DFT results

Calculations on a 2D sheet of germanium phosphide with HSE06@PBE yield an EA of 3.66 eV.

Calculations on a sheet of MnSb2Se2Te2 with PBE yield an EA of 4.53 eV.

Calculations on a 2D sheet of Sb2SSeTe (isotropic in-plane strain of +1.5%) with LDA (remark: doubtful) yield an EA of 4.49 eV.

With LDA, we obtain for a 2D sheet of gallium telluride (isotropic in-plane strain of +0.5%) an EA of 3.62 eV.

Calculations on a 2D sheet of SnSSe with rSCAN (remark: doubtful) yield an EA of 5.08 eV.

With PBE+D3, we obtain for a 2D sheet of BiSb5Te9 an EA of 4.40 eV.

With r2SCAN, we obtain for a 2D sheet of ScSbTe3 (remark: doubtful: the k-points may have missed a band edge, or a crossing of bands) an EA of 3.51 eV.

Calculations on a 2D sheet of titanium tribromide (in the TiCl3 lattice) with r2SCAN yield an EA of 5.05 eV.